{"compound": "PtSeTe", "space_group": "C2/m, No. 12", "system": "neutral Se-site vacancy, 36-atom cell, from the pure elements", "method": "HSE", "remark": "doubtful: it includes the strain energy of another functional's geometry", "ΔE_f [eV]": 1.70}
{"compound": "IrLa6Te2", "space_group": "P31m, No. 157", "system": "neutral Ir-on-Te antisite, 27-atom cell, from the pure elements", "method": "PET-OMat-S (machine-learned potential)", "ΔE_f [eV]": 2.18}
{"compound": "VNb2TaN4", "space_group": "P3m1, No. 156", "system": "neutral vanadium-site vacancy, 32-atom cell, from the pure elements", "method": "SevenNet-l3i5 (machine-learned potential)", "ΔE_f [eV]": 2.18}
{"compound": "NbZr2Hf2S10", "space_group": "P3m1, No. 156", "system": "neutral Zr-site vacancy (site 1 of 2), 45-atom cell, from the pure elements", "method": "r²SCAN+D3(BJ)", "remark": "doubtful: the cells may differ in a second way, such as a distortion that only some of them made, so their differences needn't come from the stated change", "ΔE_f [eV]": 8.23}